tetragonal GeSi4C5 (space group I-4m2) by PET-MAD-S 1.6+D3(BJ) (machine-learned potential) -> cell volume per atom 10.5 A^3/atom
Cr2AlO4 (space group I41/amd) by PET-OMat-S (machine-learned potential) (remark: doubtful; without LO-TO splitting) -> highest Γ-point phonon frequency 750 cm-1
rhombohedral InGaAl2O6 (space group R3) by WC -> computed bandgap 2.89 eV
NaLiAs2Se4 (space group Cm) by PBEsol -> enthalpy of formation -0.52 eV atom⁻¹
rhombohedral TlBiS2 (space group R-3m), under biaxial strain of +0.75% in the (0001) plane by WC -> strain energy 0.631 meV atom⁻¹, mean biaxial stress (tension positive) 0.550 GPa
monoclinic Al3B5N4P4 (space group Cm), -1.5% [100] uniaxial strain by PBE+D3(BJ) -> density of states within about 0.4 eV of the Fermi energy 0.141 states/eV per atom, strain energy 1.213 meV atom⁻¹, uniaxial stress (+ tensile, − compressive) -2.111 GPa
tetragonal MnFePtNi (space group P4mm), under biaxial strain of -2.4% in the (110) plane by revTPSS -> density of states within about 0.2 eV of the Fermi energy 0.676 states/eV per atom, mean Fermi velocity ⟨vF⟩ 3.830 10⁵ m/s, spin polarization around the Fermi energy -43.37 %, largest local spin magnetic moment μ_spin 3.504 μB
cubic Sr4Te3Se (space group Pm-3m), in the Ca4Te3Se lattice by PBEsol -> bulk modulus 68 GPa